Computed values

r2SCAN gives Sr3Li4Si2N6 (No. 12) a theoretical density of 3.76 g cm⁻³, an energy relative to competing phases of 70 meV per atom and a crystal binding energy relative to isolated atoms of 4.32 eV atom⁻¹.

r2SCAN gives PtRe (No. 166) a theoretical density of 21.38 g cm⁻³, an energy relative to competing phases of 208 meV per atom, a crystal binding energy relative to isolated atoms of 6.61 eV atom⁻¹ and a density of states at the Fermi level of 0.65 per eV per atom.

r2SCAN predicts that Nb2AgO6 (No. 71) has a theoretical density of 5.67 g cm⁻³, an energy relative to competing phases of 57 meV per atom and a crystal binding energy relative to isolated atoms of 5.87 eV atom⁻¹.

r²SCAN+D4 predicts that LiBiSI2 (P3m1) has a theoretical density of 5.17 g cm⁻³.

r2SCAN predicts that LiB (No. 194) has a theoretical density of 1.36 g cm⁻³, a crystal binding energy relative to isolated atoms of 4.09 eV atom⁻¹ and a density of states at the Fermi level of 0.161 per eV per atom.

r2SCAN predicts that CuFeS2 (P-4m2) has a theoretical density of 4.24 g cm⁻³, an energy relative to competing phases of -37 meV per atom and a crystal binding energy relative to isolated atoms of 4.15 eV atom⁻¹. Measurements on CuFeS2 (tetragonal, I-42d) find a density of 4.2 g/cm³ (298 K).

r2SCAN predicts that Cd2TiO4 (Pnma) has a theoretical density of 5.68 g cm⁻³ and a crystal binding energy relative to isolated atoms of 4.71 eV atom⁻¹.

r²SCAN+rVV10 gives In3Se4S (No. 1) a theoretical density of 5.55 g cm⁻³ and a crystal binding energy relative to isolated atoms of 3.29 eV atom⁻¹.

r2SCAN predicts that Nb8Co7Ge8 (F-43m) has a theoretical density of 8.09 g cm⁻³, an energy relative to competing phases of 77 meV per atom, a crystal binding energy relative to isolated atoms of 5.45 eV atom⁻¹ and a density of states at the Fermi level of 0.45 per eV per atom.

r²SCAN+rVV10 gives Ga7As3O18 (P2/m) a theoretical density of 5.92 g cm⁻³, an energy relative to competing phases of 54 meV per atom and a crystal binding energy relative to isolated atoms of 4.73 eV atom⁻¹.

r2SCAN predicts that HgHo4S2 (No. 63) has a theoretical density of 9.14 g cm⁻³, an energy relative to competing phases of 1 meV per atom and a density of states at the Fermi level of 0.61 per eV per atom.

r2SCAN gives Ca3SiO5 (No. 186) a theoretical density of 3.10 g cm⁻³, an energy relative to competing phases of 28 meV per atom and a crystal binding energy relative to isolated atoms of 6.07 eV atom⁻¹. Experimentally, Ca3SiO5 (hatrurite, R3m) has a density of 3.139 g/cm³ (298 K).